First-principles data

compound; symmetry; case; method; remark; energy of substitution [eV]
CuIn; C2/m; Pb incorporated on the In sublattice (Pb_In) (next to 6 Cu and 6 In), 1 out of 15; PET-OMAD-S (machine-learned potential); -; 0.78
Sc₃Rh₄Ga; R-3m; Cd incorporated on the Ga sublattice (Cd_Ga), 1 out of 4; GGA-PBEsol; -; 1.06
Pb4Cd3SeTe6; P-1; Na substituting for Cd (site 2 of 2), 1 in 6; r²SCAN; -; -0.66
Cu₃SbS₄; Pmn2₁; Sc incorporated on the Cu sublattice (Sc_Cu) (site 2 of 2), 1 out of 12; r²SCAN; -; -3.14
α-tantalum hemicarbide; P-3m1; La incorporated on the Ta sublattice (La_Ta), 1 out of 18; r2SCAN+D3(BJ)-ATM; -; 4.66
Mg₂Zn₅S₆Se; R3m; Al incorporated on the Zn sublattice (Al_Zn) (site 5 of 5), 1 out of 15; MACE-MPA-0 (machine-learned potential); -; -0.30
full-Heusler MnCo₂Sn; -; As incorporated on the Mn sublattice (As_Mn), 1 out of 8; r²SCAN; -; 1.32
AuIn2; Fm-3m; Y substituting for Au, 1 in 8; PET-OMAD-S (machine-learned potential); -; 1.53
cubic rubidium magnesium chloride; -; Pb incorporated on the Mg sublattice (Pb_Mg), 1 out of 7; SG4; doubtful: it includes the strain energy of another functional's geometry; 2.56
α-quartz germania; -; P incorporated on the Ge sublattice (P_Ge), 1 out of 9; HSE; -; 0.49
BaMgPt₂Zn; I-4m2; Au incorporated on the Pt sublattice (Au_Pt), 1 out of 10; GGA-PBEsol; -; 0.26
Ti₅Sn₃; P6₃/mcm; Y incorporated on the Ti sublattice (Y_Ti) (15-fold site), 1 out of 20; LDA; doubtful: it includes the strain energy of another functional's geometry; -0.45
Nb14MoRh; P4/mmm; Ta substituting for Nb (site 1 of 5), 1 in 28; PET-OMAD-S (machine-learned potential); -; 0.03
chalcopyrite copper aluminum sulfide; I-42d; Mo incorporated on the Cu sublattice (Mo_Cu), 1 out of 8; GGA-PBEsol; -; 3.64
CaMg₃Al₈; P3m1; Sn incorporated on the Al sublattice (Sn_Al) (site 4 of 4), 1 out of 24; BEEF-vdW; doubtful: it includes the strain energy of another functional's geometry; 0.43
Cu₂CdSnSTe₃; Cm; As incorporated on the Te sublattice (As_Te) (site 2 of 2), 1 out of 12; LDA; doubtful: it includes the strain energy of another functional's geometry; 0.61
Ta₂WMoSe₈; P1; As incorporated on the Se sublattice (As_Se) (site 7 of 8), 1 out of 16; rVV10; -; 1.55
TaSi3C4; P3m1; B substituting for Si (site 2 of 3), 1 in 12; MACE-MPA-0 (machine-learned potential); -; 1.65
Mn3Al9Si; P63/mmc; V substituting for Mn, 1 in 6; GGA-PBEsol; doubtful; 0.29
CrTiTaC₃; Cm; Mn incorporated on the Cr sublattice (Mn_Cr) (site 2 of 2), 1 out of 4; HSE; doubtful: the cell isn't fully relaxed; 0.81
GeBi2Te4; R-3m; Ca substituting for Bi, 1 in 8; rVV10; -; -2.13
Ag₅Al₇; Pm; Pt incorporated on the Ag sublattice (Pt_Ag) (site 4 of 5), 1 out of 10; SevenNet-0 (machine-learned potential); -; -2.20
Ba₄Pd₃; I-43d; Ni incorporated on the Pd sublattice (Ni_Pd), 1 out of 12; PET-OMat-S (machine-learned potential); -; 1.53
nickel monosilicide; Pmmn; Sn incorporated on the Si sublattice (Sn_Si), 1 out of 16; HSE; doubtful: it includes the strain energy of another functional's geometry; 1.75
Zr2Ti3Ir; R-3m; W substituting for Ti, 1 in 12; PET-OMat-S (machine-learned potential); -; 0.24
Cr₇Se₈; C2/m; Br incorporated on the Se sublattice (Br_Se) (site 1 of 3), 1 out of 16; GGA-PBEsol; -; 0.50
Nb3Se5; P1; S substituting for Se (site 4 of 10), 1 in 30; r²SCAN; -; -0.41
Mg3CdTe4; P-4m2; I substituting for Te (next to 2 Cd and 2 Mg), 1 in 16; SCAN+rVV10; doubtful: it includes the strain energy of another functional's geometry; 1.19
SnGe₂Si₅; Amm2; C incorporated on the Sn sublattice (C_Sn), 1 out of 4; LDA; doubtful: it includes the strain energy of another functional's geometry; 0.88
MoSi₇C₈; I-4m2; Ga incorporated on the Si sublattice (Ga_Si) (site 2 of 2), 1 out of 14; SevenNet-0 (machine-learned potential); -; 1.08
stannite Cu2CdSnS4; I-42m; Hg substituting for Cd, 1 in 4; HSE; doubtful: it includes the strain energy of another functional's geometry; 1.05
nickel; -; Nb substitutional (Nb_Ni), 1 out of 27; optB88-vdW; doubtful: it includes the strain energy of another functional's geometry; -0.90